DFT results

| compound | space group | method | remark | result | lab value |
|---|---|---|---|---|---|
| IrFeRbAs2 | I-4m2 | r2SCAN | - | occupation n_4p per Rb atom 6.0; band center ε_4p − EF of occupied Rb states -12.28 eV; occupation n_3d per Fe atom 6.7; band center ε_3d − EF of occupied Fe states -2.64 eV; occupation n_5d per Ir atom 8.1; band center ε_5d − EF of occupied Ir states -3.38 eV | - |
| manganese antimonide (MnSb) | Pmma | r2SCAN | - | elastic constant C44 26.3 GPa; elastic constant C55 22.8 GPa; elastic constant C66 32.0 GPa | - |
| Pt6Ni3LaCa2 | R-3m | r2SCAN | - | Drude plasma energy ħΩ_p 3.22 eV; √⟨v_F²⟩ 3.51 ×10⁵ m/s; ρλ 17.7 ×10⁻¹⁶ Ω m²; plasma frequency along the direction where it is lowest 2.41 eV; ωp,max 3.56 eV; electrical resistivity times electron mean free path (ρ·λ) for transport along the best axis 15.1 ×10⁻¹⁶ Ω m² | - |
| MnFeRu4Ga2 | P4/mmm | r2SCAN | - | formation enthalpy -0.3 eV atom⁻¹ | - |
| ScLiSi2O6 | C2/c | r2SCAN | - | theoretical change in the smallest direct energy gap per unit volumetric strain -2.67 eV; bulk modulus B 109 GPa | bulk modulus = 111 GPa (clinopyroxene HT-C2/c) |
| Ca3PdGa3Sn2 | P-62m | r2SCAN | - | real dielectric function ε1(633 nm) -2.2; imaginary permittivity ε″ at 633 nm 25 | - |
| Ru3Be17 | Im-3 | r2SCAN | metallic, and in good metals electrons carry most of the heat | B/G ratio 1.26; longitudinal sound velocity vL 8.80 km s⁻¹; shear wave velocity 5.47 km s⁻¹; average elastic wave velocity vm 6.03 km s⁻¹; Debye temperature (ΘD) 863 K; minimum lattice contribution to the thermal conductivity 2.5 W/mK | - |
| Al4YLa3 | P4/mmm | r2SCAN | - | unscreened free-carrier plasma energy ħω_p 3.00 eV; unscreened plasma energy (minimum over polarisation directions) 2.43 eV; energy of the lowest-lying plasmon 12.27 eV; plasmonic quality factor −ε1/ε2 at 633 nm 0.26; solar absorptance at zero transmittance 38 %; visible light transmittance of a 10 nm film 19 % | - |